First-principles data

## H at the Σ3(112)[11̄0] symmetric tilt GB in fcc Cu, interstitial, 3.19 solute atoms per nm²
PBEsol + Landauer transport results
remark: the same calculation in r2SCAN missed its lab check on pure metals' clean boundaries; may not be converged
solute-induced increase in specific grain boundary resistance: 0.074 fΩ m²
resistance-area product: 0.178 fΩ m²
⟨R⟩, average electron reflection probability: 16.7 %
area-normalized Landauer conductance: 0.9396 ×10¹⁵ S/m²

## O at the Σ3(112)[11̄0] symmetric tilt GB in fcc Rh, interstitial, 1.41 solute atoms per nm²
LAK + Landauer transport results
remark: the same calculation in r2SCAN missed its lab check on pure metals' clean boundaries; the functionals differ widely on the added resistance; may not be converged
solute-induced increase in specific grain boundary resistance: 0.013 fΩ m²
resistance-area product: 0.360 fΩ m²
⟨R⟩, average electron reflection probability: 45.7 %
area-normalized Landauer conductance: 1.268 ×10¹⁵ S/m²